{"compound": "Al2BiSb", "space_group": "I-42d", "method": "DFT-HSE06", "computed band gap [eV]": 1.3}
{"compound": "Cu₁₂Zn₆SnSi₅Te₁₂S₁₂", "space_group": "#5", "method": "r2SCANh", "net moment [μB per atom]": 0.0}
{"compound": "Mn₂Pt₅Cd₃", "space_group": "#123", "method": "DFT-r2SCAN", "bulk modulus [GPa]": 165}
{"compound": "Li₁₂Cu₁₀Te₁₁", "space_group": "#1", "method": "r2SCAN+rVV10", "net moment [μB per atom]": 0.0}
{"compound": "NaGdZn₆Ni₁₂O₃₂", "space_group": "#1", "method": "r2SCAN+U", "volume [Å³ per atom]": 10}
{"compound": "Pt₃ZnSi₅", "space_group": "#15", "method": "DFT-r2SCAN", "energy of formation [eV per atom]": -0.5}
{"compound": "CuAl2-type Cr₂B (332) surface", "system": "treated as non-magnetic", "method": "DFT-r2SCAN", "surface energy [J/m²]": 3.8}
{"compound": "ordered W₀.₅Mo₀.₅S₂", "space_group": "#62", "method": "DFT-r2SCAN", "density [g/cm³]": 5.86, "energy above competing phases [meV/atom]": -1, "cohesive energy [eV/atom]": 5.18}
{"compound": "CeSi₂", "space_group": "#191", "method": "DFT-r2SCAN", "density [g/cm³]": 5.41, "energy above competing phases [meV/atom]": -13, "cohesive energy [eV/atom]": 5.11, "states at Fermi level [per eV per atom]": 0.85, "experiment": "CeSi2 (body-centred tetragonal, I41/amd): density 5.31 g/cm³"}
{"compound": "ZrSn₂", "space_group": "#180", "method": "DFT-HSE06", "density [g/cm³]": 8.08, "energy above competing phases [meV/atom]": 10}
{"compound": "RhHg2", "space_group": "P4/mmm", "method": "r2SCAN+rVV10", "bulk modulus [GPa]": 113}
{"compound": "Hf3TiSi4O16", "space_group": "P-4m2", "system": "interstitial H", "method": "derived from HSE06, and from the study of a defect (r2SCAN, against HSE06's band edges, with one trapped carrier's self-interaction removed), and from the study of a defect (r2SCAN, against HSE06's band edges)", "formation energy of H⁺ at hydrogen's donor level [eV]": 1.15}
{"compound": "Ni₈Zn₂N₃ (010) surface", "space_group": "#65", "system": "treated as non-magnetic", "method": "DFT-r2SCAN", "surface energy [J/m²]": 0.8}
{"compound": "ZrCoBi", "space_group": "F-43m", "system": "(110) surface, no spin", "method": "DFT-r2SCAN", "ionization potential [eV]": 4.1}
{"compound": "Li₉Ti₂₀N₃₀", "space_group": "#12", "method": "DFT-r2SCAN", "shear modulus [GPa]": 146, "Young's modulus [GPa]": 357}
{"compound": "SrNiO₂ (001) surface", "space_group": "#62", "system": "treated as non-magnetic", "method": "DFT-r2SCAN", "surface energy [J/m²]": 0.8}